{"formula": "hexagonal SrCu3Ag2", "sg": "No. 191", "xc": "DFT (r2SCAN)", "colour CIELAB (L*)": 83, "colour CIELAB (a*)": 7, "colour CIELAB (b*)": 6, "colour CIELAB (C*)": 9}
{"formula": "cubic MgPdCuGa", "sg": "No. 216", "xc": "DFT (r2SCAN)", "colour CIELAB (L*)": 78, "colour CIELAB (a*)": 38, "colour CIELAB (b*)": 20, "colour CIELAB (C*)": 43}
{"formula": "tetragonal AgGa5Sn", "sg": "No. 123", "xc": "DFT (r2SCAN)", "colour CIELAB (L*)": 93, "colour CIELAB (a*)": 1, "colour CIELAB (b*)": 0.00, "colour CIELAB (C*)": 1}
{"formula": "orthorhombic Ba3RhZn", "sg": "No. 59", "xc": "r2SCAN+rVV10", "colour CIELAB (L*)": 78, "colour CIELAB (a*)": -2, "colour CIELAB (b*)": -3, "colour CIELAB (C*)": 3}
{"formula": "Sc2AuAl3", "sg": "Pmm2", "xc": "DFT (r2SCAN)", "colour CIELAB (L*)": 76, "colour CIELAB (a*)": 1, "colour CIELAB (b*)": 3, "colour CIELAB (C*)": 3}
{"formula": "tetragonal La2Au4ZnGe3", "sg": "No. 115", "xc": "DFT (r2SCAN)", "colour CIELAB (L*)": 77, "colour CIELAB (a*)": 0.00, "colour CIELAB (b*)": 0.00, "colour CIELAB (C*)": 1}
{"formula": "cubic SrAg4F12", "sg": "No. 229", "xc": "DFT (r2SCAN)", "colour CIELAB (L*)": 90, "colour CIELAB (a*)": -6, "colour CIELAB (b*)": 27, "colour CIELAB (C*)": 28}
{"formula": "rhombohedral LaPdAg2In4", "sg": "No. 166", "xc": "DFT (r2SCAN)", "colour CIELAB (L*)": 81, "colour CIELAB (a*)": 2, "colour CIELAB (b*)": 2, "colour CIELAB (C*)": 3}
{"formula": "rhombohedral La8P3S5", "sg": "No. 166", "xc": "r2SCAN+rVV10", "colour CIELAB (L*)": 45, "colour CIELAB (a*)": -10, "colour CIELAB (b*)": -21, "colour CIELAB (C*)": 23}
{"formula": "tetragonal SrCuAs2", "sg": "No. 139", "xc": "DFT (r2SCAN)", "colour CIELAB (L*)": 78, "colour CIELAB (a*)": 11, "colour CIELAB (b*)": 23, "colour CIELAB (C*)": 25}
{"formula": "orthorhombic Y2Zn3Ge", "sg": "No. 69", "xc": "DFT (r2SCAN)", "colour CIELAB (L*)": 73, "colour CIELAB (a*)": 4, "colour CIELAB (b*)": 3, "colour CIELAB (C*)": 5}
{"formula": "orthorhombic CaZn5Al7", "sg": "No. 44", "xc": "DFT (r2SCAN)", "colour CIELAB (L*)": 92, "colour CIELAB (a*)": 0.00, "colour CIELAB (b*)": 1, "colour CIELAB (C*)": 1}
{"formula": "orthorhombic BaBi2O5", "sg": "No. 63", "xc": "DFT (r2SCAN)", "colour CIELAB (L*)": 53, "colour CIELAB (a*)": 15, "colour CIELAB (b*)": 9, "colour CIELAB (C*)": 18}
{"formula": "tetragonal Sc2Pt2Zn", "sg": "No. 127", "xc": "DFT (r2SCAN)", "colour CIELAB (L*)": 78, "colour CIELAB (a*)": 1, "colour CIELAB (b*)": 4, "colour CIELAB (C*)": 4}
{"formula": "Sc4MgC2S", "sg": "P-6m2", "xc": "DFT (r2SCAN)", "colour CIELAB (L*)": 69, "colour CIELAB (a*)": -3, "colour CIELAB (b*)": 4, "colour CIELAB (C*)": 5}
{"formula": "Au2In3Ga", "sg": "P-4m2", "xc": "DFT (r2SCAN)", "colour CIELAB (L*)": 88, "colour CIELAB (a*)": -1, "colour CIELAB (b*)": -5, "colour CIELAB (C*)": 6}
{"formula": "tetragonal Sn2AsSe", "sg": "No. 141", "xc": "r2SCAN+rVV10", "colour CIELAB (L*)": 85, "colour CIELAB (a*)": -4, "colour CIELAB (b*)": -3, "colour CIELAB (C*)": 5}
{"formula": "tetragonal Sc2CoIn", "sg": "No. 123", "xc": "DFT (r2SCAN)", "colour CIELAB (L*)": 73, "colour CIELAB (a*)": 0.00, "colour CIELAB (b*)": -5, "colour CIELAB (C*)": 5}
{"formula": "rhombohedral Pd2Cu2Al3", "sg": "No. 166", "xc": "DFT (r2SCAN)", "colour CIELAB (L*)": 68, "colour CIELAB (a*)": 26, "colour CIELAB (b*)": -4, "colour CIELAB (C*)": 26}
{"formula": "orthorhombic ordered Hf0.5Zr1.5Ir", "sg": "No. 26", "xc": "DFT (r2SCAN)", "colour CIELAB (L*)": 75, "colour CIELAB (a*)": 2, "colour CIELAB (b*)": 4, "colour CIELAB (C*)": 4}
{"formula": "monoclinic Ba4ONF2", "sg": "No. 10", "xc": "DFT (r2SCAN)", "colour CIELAB (L*)": 32, "colour CIELAB (a*)": -8, "colour CIELAB (b*)": -12, "colour CIELAB (C*)": 15}
{"formula": "HfTaNb2C4", "sg": "P2/m", "xc": "DFT (r2SCAN)", "colour CIELAB (L*)": 67, "colour CIELAB (a*)": 8, "colour CIELAB (b*)": 8, "colour CIELAB (C*)": 12}
{"formula": "cubic Sc6Cu7Zn16", "sg": "No. 225", "xc": "DFT (r2SCAN)", "colour CIELAB (L*)": 81, "colour CIELAB (a*)": -1, "colour CIELAB (b*)": 8, "colour CIELAB (C*)": 8}
{"formula": "Ti", "sg": "R-3m", "xc": "DFT (r2SCAN)", "colour CIELAB (L*)": 80, "colour CIELAB (a*)": 1, "colour CIELAB (b*)": 3, "colour CIELAB (C*)": 3}
{"formula": "orthorhombic Ca3Mg2In", "sg": "No. 65", "xc": "DFT (r2SCAN)", "colour CIELAB (L*)": 83, "colour CIELAB (a*)": -4, "colour CIELAB (b*)": 1, "colour CIELAB (C*)": 4}
{"formula": "orthorhombic Mg6Ni2In", "sg": "No. 71", "xc": "DFT (r2SCAN)", "colour CIELAB (L*)": 86, "colour CIELAB (a*)": -1, "colour CIELAB (b*)": -2, "colour CIELAB (C*)": 2}
{"formula": "MgAg2ZnIn", "sg": "P3m1", "xc": "DFT (r2SCAN)", "colour CIELAB (L*)": 83, "colour CIELAB (a*)": -1, "colour CIELAB (b*)": -6, "colour CIELAB (C*)": 6}
{"formula": "cubic ScTiZn2", "sg": "No. 225", "xc": "DFT (r2SCAN)", "colour CIELAB (L*)": 72, "colour CIELAB (a*)": 6, "colour CIELAB (b*)": -5, "colour CIELAB (C*)": 8}
{"formula": "tetragonal Y2Pd2Pt4B", "sg": "No. 139", "xc": "DFT (r2SCAN)", "colour CIELAB (L*)": 78, "colour CIELAB (a*)": 0.00, "colour CIELAB (b*)": -4, "colour CIELAB (C*)": 4}
{"formula": "tetragonal Zr7Zn", "sg": "No. 123", "xc": "DFT (r2SCAN)", "colour CIELAB (L*)": 82, "colour CIELAB (a*)": 2, "colour CIELAB (b*)": 6, "colour CIELAB (C*)": 6}
{"formula": "Hf2Co3Si4", "sg": "Cmce", "xc": "DFT (r2SCAN)", "colour CIELAB (L*)": 72, "colour CIELAB (a*)": 1, "colour CIELAB (b*)": 1, "colour CIELAB (C*)": 1}
{"formula": "rhombohedral Rh3S8", "sg": "No. 148", "xc": "DFT (r2SCAN)", "colour CIELAB (L*)": 71, "colour CIELAB (a*)": 4, "colour CIELAB (b*)": 0.00, "colour CIELAB (C*)": 4}